Computed values

When Na on C's site in 4H-SiC (P63mc) (4H polytype, hexagonal (h) C site, charge +3, Na relaxed off the site, like an interstitial beside a vacancy) is calculated with r2SCAN + T-matrix (remark: not checked against measurements; the defect's scattering is probably a little low; a weak resonance can come from the cell's size), the resonance frequency for phonon scattering is 3.4 THz.